r2SCAN meta-GGA gives MgZnS2 (space group Cm, monoclinic) a mass per unit volume of 3.027 g cm⁻³, an average nearest-neighbour interatomic distance of 2.365 Å, a cell parameter a of 12.96 Å, a length of lattice vector b of 3.900 Å, a c of 6.781 Å and a conventional unit cell angle β of 99.90 deg.
PET-OMat-S (machine-learned potential) predicts that Sr2MnZnO2Te2 (space group Cm, monoclinic) has an elastic Debye temperature θD of 241.1 K.
HSE12s gives ScNi4In (space group Cmmm, orthorhombic) a computed electronic band gap of 0.00 eV.
PBEsol+SOC predicts that PbCr2I6 (space group C2/m, monoclinic) has a maximum local spin moment of 3.682 μB and a largest magnitude of the atomic orbital moment μL of 0.064 μB.
HISS gives La4RuIrAg2 (space group Pm, monoclinic) a computed electronic band gap of 0.00 eV.
r2SCAN meta-GGA gives CaIn2PbBr6 (space group R3, rhombohedral) (uniaxial [0001] strain of -3%) a computed direct band gap of 3.287 eV.
HSE06 hybrid DFT predicts that MgY3O (space group Pm-3m, cubic) has a B0 of 74 GPa.
r2SCAN+rVV10 predicts that Ti3Te2 (space group I4/mmm, tetragonal) has an electronic DOS in a window of about ±0.2 eV centered on the Fermi energy of 0.737 states/eV per atom.
PET-OMAD-S+D3(BJ) (machine-learned potential) gives Rb2TeS2 (space group Cmc2_1, orthorhombic) (+2% (001) biaxial strain) a volume of 29.1 Å^3/atom.
DFT (PBEsol) predicts that Ag2ZnPbTe4 (space group I-42m, tetragonal) has a heat of formation of -0.10 eV atom⁻¹.
vdW-DF-cx predicts that Ir3Ga (space group P4/mmm, tetragonal) has an electronic DOS in a window of about ±0.2 eV centered on the Fermi energy of 0.871 states/eV per atom and a mean Fermi velocity ⟨vF⟩ of 4.305 10⁵ m/s.
MS1 gives Nb6MoSn (space group Pm-3) a volume of 17.9 Å^3/atom.
rev-vdW-DF2 predicts that NbRuSi (space group P-6m2) has a volume of 15.0 Å^3/atom.
DFT (PBEsol) gives RbAgZnSe2 (space group Cmme, orthorhombic) an average electronic part of the relative permittivity of 5.796 and a zero-frequency electronic refractive index (directional average) of 2.408.
TM predicts that AlBAs2 (space group P-4m2, tetragonal) has a volume of 17.9 Å^3/atom.
r2SCAN meta-GGA gives NbPdS2 (space group P-6m2, hexagonal) an electronic DOS in a window of about ±0.2 eV centered on the Fermi energy of 0.533 states/eV per atom, a mean Fermi velocity ⟨vF⟩ of 3.444 10⁵ m/s, a free-carrier plasma energy averaged over all directions of 3.233 eV, a ħω_p,ab of 3.425 eV, a bare c-axis plasma frequency ωp,c of 2.809 eV and a mean ρ0 × λ over crystal directions of 18.39 10⁻¹⁶ Ω m².
HSE06 hybrid DFT predicts that HfSi2O6 (space group Cm, monoclinic) (using the HfTi2O6 cell parameters) has a computed direct band gap of 3.992 eV.
DFT (PBEsol) predicts that Nb3Te (space group Pm-3n, cubic) (remark: without LO-TO splitting) has a highest-frequency Γ mode without LO–TO splitting of 273 cm⁻¹.
DFT-LDA predicts that Ga6Se5S (space group Cm, monoclinic) has a hole effective mass (harmonic mean over directions) of 0.199 m_0 and a mixing energy relative to GaS and GaSe in the R-3m structure of 2.028 meV per atom.
DFT (PBEsol) gives MgYZnGa (space group F-43m) a B0 of 65 GPa.
HSE06 hybrid DFT predicts that NbTa2C2 (space group R-3m, rhombohedral) has a volume of 12.7 Å^3/atom.
rVV10 gives InGa7Se6S2 (space group P3m1) (-1% uniaxial strain along [11-20]) a volume of 25.3 Å^3/atom.
r2SCAN meta-GGA gives ZrRu3C (space group Pm-3m, cubic) a volume of 13.5 Å^3/atom.
HSE06 hybrid DFT gives Sn2GePb5 (space group Cmm2, orthorhombic) (+3% (001) biaxial strain) a computed electronic band gap of 0.00 eV.
PET-MAD-S 1.6+D3(BJ) (machine-learned potential) predicts that 3R-MoS2 (space group R3m, rhombohedral) (uniaxial [1-100] strain of +2%) has a lowest ω_opt(Γ) (< 0 if imaginary) of 259.5 cm⁻¹.
PET-OMat-S (machine-learned potential) gives Mn4GaAl (space group Cmmm, orthorhombic) a volume of 11.6 Å^3/atom.
MACE-MPA-0 (machine-learned potential) predicts that Pd2NiSn (space group P4/mmm, tetragonal) has an elastic tensor component C44 of 71.76 GPa, a Hill-averaged Poisson ratio of 0.316, a polycrystalline P-wave velocity of 4.619 km/s, a polycrystalline transverse sound velocity of 2.394 km/s and an elastic Debye temperature θD of 320.5 K.
PBEsol+DMFT gives Mn7Al2 (space group P-3m1, trigonal) a maximum long-time d-shell magnetic moment in the paramagnetic phase of 2.067 μB and a largest instantaneous d-electron local moment of 2.663 μB.
r2SCAN meta-GGA gives Rb2SBr4I2 (space group C2/m) a heat of formation of -0.98 eV atom⁻¹.
r2SCAN meta-GGA gives Cd3ZnSTe3 (space group P3m1, trigonal) (remark: without LO-TO splitting) a highest-frequency Γ mode without LO–TO splitting of 270 cm⁻¹.
HSE06 hybrid DFT predicts that Fe5W3 (space group R32, rhombohedral) has a B0 of 187 GPa.
r2SCAN meta-GGA predicts that K4IBrCl2F4 (space group Amm2, orthorhombic) (-3% (001) biaxial strain) has a strain energy of 4.260 meV per atom and an avg. in-plane stress (+ = tension) of -0.913 GPa.